First-principles data

When MgHfHg6 in P-6m2, No. 187 is calculated with DFT (PBE), the ρ_calc is 13.13 g/cm^3, the average nearest-neighbor distance ⟨dNN⟩ is 3.053 angstrom, the unit-cell edge length a is 6.477 angstrom, the c-axis lattice parameter is 4.896 angstrom and the avg. NN distance at the Hf site (12 neighbors) is 3.145 angstrom.

We ran r2SCAN meta-GGA on YSc2GaN4 in R-3m, No. 166 and found that its ρ_calc is 5.393 g/cm^3, its average nearest-neighbor distance ⟨dNN⟩ is 2.253 angstrom, its unit-cell edge length a is 3.230 angstrom, its c-axis lattice parameter is 31.14 angstrom and its avg. NN distance at the Ga site (6 neighbors) is 2.202 angstrom.

We ran PBE+D3(BJ) on LaOI in P4/nmm and found that its ρ_calc is 6.080 g/cm^3, its average nearest-neighbor distance ⟨dNN⟩ is 2.747 angstrom, its unit-cell edge length a is 4.139 angstrom, its c-axis lattice parameter is 8.985 angstrom and its avg. NN distance at the La site (4 neighbors) is 2.388 angstrom. Measurements on it find a = 4.144, c = 9.126 Å (PbFCl type).

When fcc silver (uniaxial strain ∥ [110]: +2.4%) is calculated with DFT (PBE), the ρ_calc is 9.971 g/cm^3, the average nearest-neighbor distance ⟨dNN⟩ is 2.925 angstrom, the shortest Ag–X distance (X in the first shell) is 2.925 angstrom, the maximum distance from Ag to its first-shell neighbors is 3.003 angstrom and the mean ε_trans is -0.837 %. As measured, unstrained Ag (Fm-3m) has a density of 10.5 g/cm³ (bulk).

We ran DFT (PBE) on CdCuO2 in P4/mmm and found that its ρ_calc is 7.253 g/cm^3, its average nearest-neighbor distance ⟨dNN⟩ is 2.278 angstrom, its unit-cell edge length a is 3.233 angstrom, its c-axis lattice parameter is 4.556 angstrom and its avg. NN distance at the Cu site (6 neighbors) is 2.283 angstrom.

We ran r2SCAN meta-GGA on Ni2CoIn3 in Cmmm, No. 65 and found that its ρ_calc is 8.471 g/cm^3, its average nearest-neighbor distance ⟨dNN⟩ is 2.586 angstrom, its unit-cell edge length a is 5.148 angstrom, its lattice parameter b is 9.240 angstrom, its c-axis lattice parameter is 4.292 angstrom and its avg. NN distance at the Co site (10 neighbors) is 2.616 angstrom.

We ran DFT (PBEsol) on NaI in Fm-3m (+2.4% biaxial strain in the (001) plane) and found that its ρ_calc is 3.670 g/cm^3, its average nearest-neighbor distance ⟨dNN⟩ is 3.166 angstrom, its shortest I–X distance (X in the first shell) is 3.166 angstrom, its maximum distance from I to its first-shell neighbors is 3.273 angstrom and its out-of-plane strain ε⊥ for the (001) orientation is -0.950 %. As measured, unstrained NaI (Fm-3m) has a density of 3.6714 g/cm³ (single crystal, 293 K).

When PbSn in R-3m, No. 166 is calculated with DFT (PBEsol), the ρ_calc is 9.550 g/cm^3, the average nearest-neighbor distance ⟨dNN⟩ is 3.408 angstrom, the unit-cell edge length a is 3.408 angstrom, the c-axis lattice parameter is 16.91 angstrom and the shortest interatomic distance involving Pb is 3.408 angstrom.